We ran DFT-LDA on wurtzite ZnSe in P63mc and found that its C33 is 135.7 GPa and its C44 is 25.42 GPa.